{"formula": "MgSSe7Zn7", "sg": "P3m1, no. 156", "xc": "r2SCAN", "mean atomic volume [Å3/atom]": 22.8}